Simulation summary

MACE-MPA-0+D3(BJ) (machine-learned potential) run on WMoSe2Te2 (P-6m2) finished: bulk modulus = 61 GPa
SevenNet-l3i5 (machine-learned potential) run on CoPdGe2 (P21) finished: bulk modulus = 112 GPa